Computed values

| compound | symmetry | system | theory | result |
|---|---|---|---|---|
| HfAu | No. 129 | lattice fixed to that of TaAu | PBEsol | density of states within about 0.2 eV of the Fermi level 0.612 states/eV per atom |
| ZrWCoSi2 | No. 119 | +3% (110) biaxial strain | PBEsol+SOC | density of states within about 0.2 eV of the Fermi level 0.909 states/eV per atom; largest spin moment on one atom 1.053 μB; largest orbital moment on one atom, in size 0.049 μB |
| NbWSe4 | No. 8 | lattice fixed to that of NbWTe4 | r2SCAN | density of states within about 0.2 eV of the Fermi level 0.474 states/eV per atom |
| cubic perovskite BaMoO3 | - | uniaxial [111] strain of -3%, laterally clamped | HSE12s+SOC | density of states within about 0.2 eV of the Fermi level 0.310 states/eV per atom; energy relative to the unstrained cell 11.98 meV/atom; uniaxial stress, positive in tension -10.37 GPa |